Q: What does B3LYP-D4/C-PCM with 12 explicit outer waters give for [Hf(C10H14N2O8)(H2O)2]²⁺ in aqueous solution (square antiprismatic, singlet, ligand bound by 2 amine N and 4 carboxyl O, protonated at carboxyl O ×2; ligand, in any protonation state: ethylenediaminetetraacetate)?
A: The mean bond length from Hf to the ligand's carboxyl O is 2.149 Å, the mean bond length from Hf to the ligand's amine N is 2.489 Å, the mean bond length from Hf to water is 2.230 Å, the number of hydrogen bonds donated to the outer waters is 6 and the number of hydrogen bonds accepted from the outer waters is 4.

Q: What does RPBE on rescaled rev-vdW-DF2 geometries give for a substitutional Mn impurity at a lattice site 5.4 Å beneath the (100) surface of Cu (remark: the same calculation in rev-vdW-DF2 missed its lab check on pure metals)?
A: The substitution energy (Mn taken from a free Mn atom, Cu returned to solid Cu) is -2.96 eV.

Task: estimate the HSE06 result for a N–Ge defect pair (N_O–Ge_Al) in alpha-Al2O3 (charge +1, spin 1/2, about C1 symmetry, nucleus: Al with 5 O at 1.82 to 1.98 Å and 1 N at 2.05 Å, 2.05 Å from the atom with the most spin) (remark: the isotropic part lacks core polarization).
Answer: isotropic ²⁷Al hyperfine coupling a -4.64 MHz and axial ²⁷Al hyperfine coupling b (A∥ = a + 2b) 2.62 MHz

Task: estimate the TASK result for interstitial C near the interface of nitrided SiO2 on 4H-SiC(11-20) (0.9 Å into the 4H-SiC from interface 2, bonded to 1 O at charge +2, bonded to 1 N + 3 Si at charge -2) (remark: one site in one model; includes a wider rearrangement of the stack; the same calculation in HSE06 missed its lab check).
Answer: effective correlation energy U (charge -1) 0.01 eV

Q: What does DD-RSH-CAM give for substitutional Pd on the Ga site (Pd_Ga) in GaP?
A: The zero phonon line (hole capture at charge -2) is 1.57 eV, the relaxation energy (hole capture at charge -2) is 0.22 eV, the mean phonon energy (hole capture at charge -2) is 28 meV, the lower bound on the Huang Rhys factor (hole capture at charge -2) is 7.9, the classical barrier to nonradiative capture (hole capture at charge -2) is 2.02 eV and the emission peak if radiative (hole capture at charge -2) is 1.35 eV.

Task: estimate the r2SCAN result for a vacancy–Te defect pair (Va_Si–Te_Si) in zinc-blende SiC (in the lowest form on its migration path) (remark: depends on the cell's size; not checked against measurements).
Answer: relaxation volume (charge 0) -1.7 Å³

Task: estimate the r²SCAN+rVV10 result for a tetragonal P4mm KNbO3(001) slab between two VN(001) contacts held at the same potential (16 cation planes thick, ending in NbO2 below and KO above, rock-salt VN strained to fit the film, started as one domain, polarized toward the top interface, polarity named as it started, at the interface that the polarization points away from) (remark: not checked against measurements; the film split into two opposed domains, so its polarization and field are only means).
Answer: distance from the film's outermost cations to the electrode's first plane 2.34 Å, buckling of the electrode's first plane 0.18 Å, Bader charge of the nearer half of the electrode 0.42 e/nm², mean Bader charge of the film's outermost O -1.24 e and greatest height of the film's O beyond its outermost cations 0.28 Å

Q: What does ωB97M-V//ωB97X-D3(BJ) give for the gas-phase dissociation Mo(CO)4(py)⁺ → Mo(CO)4 + pyridine⁺ (py: pyridine) (remark: not checked against measurements; far from the other functionals)?
A: The dissociation energy at 0 K is 3.76 eV.

Q: What does r2SCAN give for C substituting for Si at the metastable form of the coincidence interface of Si-terminated NiSi2(111) with O-terminated α-quartz SiO2(0001) (substituting for Si 0.7 Å from the interface plane, one solute atom per 0.88 nm², matched at 7:4 surface cells, rotated by 19.1°, SiO2 strained by 2.4% and 2.4%) (remark: not checked against measurements; an idealized interface, with no sites tried inside the SiO2; the partner has distorted; the clean interface may be only metastable)?
A: The segregation energy from its most stable form, off the lattice sites beside an empty Si site, in bulk NiSi2 (negative if bound) is -2.33 eV.

Q: What does r²SCAN with semicore states give for an In atom (bonded to 6 O at 2.16 to 2.28 Å) in indium gallium oxide (amorphous, 3 In per 1 Ga) (defect-free, quenched sample 5) (remark: such values missed their lab check, which had only other elements; a learned potential made the glass)?
A: The quadrupole coupling C_Q of ¹¹⁵In is 104 MHz.

Q: What does rev-vdW-DF2 give for the reaction Al(hfac)Cl* → Al(hfac)* + Cl* on Al/Cu-terminated θ-CuAl2(101) (hfac: hexafluoroacetylacetonate) (remark: this method missed its lab check)?
A: The activation barrier from the adsorbed reactant is 0.57 eV.

Q: What does transition-state theory on ωB97M-V//r²SCAN+rVV10 with a CCSD(T) cluster correction give for the reaction GeH3SiH3(g) + H* → SiH3* + GeH4(g) (exchange with a surface group; the molecule's Si atom gives one of its own H atoms to the leaving group, and takes the surface's) at a surface Ge atom on H-terminated Ge(001)-(2×1) (2.56 nm² cell) (remark: not checked against measurements; a higher saddle may lie on the way; a lower path may exist)?
A: The log10 of the rate of crossing the barrier in s⁻¹ (from the gas at 1 Torr, per free site, 300 °C) is -14.2, the log10 of the rate of crossing the barrier in s⁻¹ (from the gas at 1 Torr, per free site, 400 °C) is -11.6, the log10 of the rate of crossing the barrier in s⁻¹ (from the gas at 1 Torr, per free site, 500 °C) is -9.7, the log10 of the rate constant of crossing the barrier in s⁻¹ (from the adsorbed state, 300 °C) is -7.0, the log10 of the rate constant of crossing the barrier in s⁻¹ (from the adsorbed state, 400 °C) is -3.9 and the log10 of the rate constant of crossing the barrier in s⁻¹ (from the adsorbed state, 500 °C) is -1.6.